rev-vdW-DF2 run on the transition state for diffusion of B into the Cu(110) surface, 1.8 B atoms/nm², between its most stable site on the surface and that up to 2.15 Å deep (remark: the saddle leads to a state with a displaced host atom) finished: height of B above the clean surface's top atoms = 0.08 Å, distance from B to the nearest Cu = 1.96 Å, Bader charge of B = -0.12 e